According to HSE, calcium at the gallium position adjacent to tin at the gallium position in β-gallium oxide (charge +1, spin 1/2, on the Ga site with 6 O at a mean 2.00 Å and the Ga site with 6 O at a mean 2.00 Å, about C1 symmetry, nucleus: Ga with 6 O at 1.93 to 2.06 Å, 2.06 Å from the atom with the most spin) (remark: the isotropic part lacks core polarization) has a ⁶⁹Ga A-tensor eigenvalue of least magnitude of -44.3 MHz, an intermediate-magnitude principal value of the ⁶⁹Ga hyperfine tensor of -45.4 MHz and a principal value of A(⁶⁹Ga) with the greatest magnitude of -46.6 MHz.